Calculated properties

a-InGaZnO4 (cooling rate 270 K/ps), Zn atom (bonded to 5 O; to 4 O without the defect; 2.60 Å from the defect) at interstitial H (charge -1; as a hydroxyl; nearest metals Ga at 2.5 Å, Zn at 2.6 Å, Ga at 2.6 Å, In at 2.8 Å and Ga at 3.0 Å) by DFT-r2SCAN (remark: not checked against measurements; a learned potential made the glass; metals trap two of the electrons, and in HSE06 such forms are almost never as stable as charge +1; includes a lasting rearrangement of the glass; without the cell's charged background, about 0.2 eV higher per unit of positive charge; with the core hole its sign may differ) => initial-state contribution to the Zn 1s binding energy shift from the average over Zn atoms in the defect-free film 0.51 eV, Zn 1s binding energy shift in the initial-state approximation, relative to the same atom without the defect 0.50 eV